Simulation summary

| Compound | Space group | Case | Method | Remark | Result |
|---|---|---|---|---|---|
| Co2AlSi2 | P-3m1, trigonal | Mo(Co) defect, 1 in 12 | DFT-PBEsol | - | density of electronic states g(E) within roughly 0.4 eV on either side of the Fermi level 0.410 states/eV per atom |
| SrAg2S2 | P-3m1, trigonal | (0001) slab, 6.9 Å film | LAK | doubtful: it includes the strain energy of another functional's geometry | surface energy 0.39 J/m^2 |
| Li3BaNb4O12 | Im-3, cubic | V(Nb)^0 defect, 40-atom cell, from the pure elements | DFT-PBEsol | - | defect formation enthalpy ΔH_f 12.08 eV |
| AcRhH6 | R-3m | Co substituting for Rh, 1 in 4 | DFT-r2SCAN | - | substitutional energy 0.69 eV |
| Ga3Al2N2As3 | R3m, rhombohedral | (11-20) slab, 5.5 Å film | DFT-HSE06 | - | theoretical minimum direct band gap 1.205 eV |
| InGaAl4P6 | P3m1, trigonal | V(Al)^0 defect (site 4 of 4), 48-atom cell, from the pure elements | DFT-HSE06 | doubtful: it includes the strain energy of another functional's geometry | defect formation enthalpy ΔH_f 5.58 eV |
| LaRhNiGa2 | P4/nmm, tetragonal | Rh(Ni)^0 defect, 30-atom cell | HISS | - | density of electronic states g(E) within roughly 0.4 eV on either side of the Fermi level 0.384 states/eV per atom |
| Mg4PtCu | I422 | - | PET-OMat-S (machine-learned potential) | - | compression modulus 65 GPa |